Calculated properties

At the collision-limit rate theory on ωB97M-V//ωB97X-D3(BJ) level, the protonolysis reaction HfH2F2(g) + H2(g) → HfH3F(g) + HF(g) (remark: this method missed its lab check on rates; no saddle was found, and the real rate may be far lower) shows a log10 of an upper limit on the reaction probability per collision at 100 °C in the high-pressure limit of -31.9, a log10 of an upper limit on the reaction probability per collision at 200 °C in the high-pressure limit of -25.1, a log10 of an upper limit on the reaction probability per collision at 300 °C in the high-pressure limit of -20.6 and a log10 of an upper limit on the reaction probability per collision at 400 °C in the high-pressure limit of -17.6.